Calculated properties

Crystal  Space group  System  Method  N(E) within ~0.4 eV of E_F [states/eV per atom]
La5CSe4  I4, #79  neutral H_{i} defect, 40-atom host supercell  PBEsol  0.467
TaRuCu2  I4/mmm, #139  Mo_{Ru} defect, 1 out of 9  HISS  0.338